Simulation summary

According to DFT-r2SCAN, monoclinic Ca3Ge2P4 [P2_1/c] has a K0 of 58 GPa.
According to DFT-r2SCAN, AgZrF5 [Immm] has a hull distance of 90 meV atom⁻¹, a cohesive energy (E_coh) of 5.01 eV per atom and a volumetric mass density of 3.91 g/cm^3.
At the DFT-r2SCAN level, monoclinic CaPd2In2 [P2_1/m] shows an average QTAIM charge of Ca of 1.41 e, an average QTAIM charge of Pd of -0.93 e and an average QTAIM charge of In of 0.23 e.
At the DFT-r2SCAN level, tetragonal K2BaPa2O7 [I4/mmm] shows a Vzz(K) of -1.54 ×10²¹ V/m², an EFG asymmetry parameter η at the K site of 0.00, an unsigned quadrupole coupling constant (QCC) of K of 2.24 MHz, a highest K NQR frequency of 1.12 MHz, a Vzz(Ba) of -0.77 ×10²¹ V/m² and an EFG asymmetry parameter η at the Ba site of 0.00.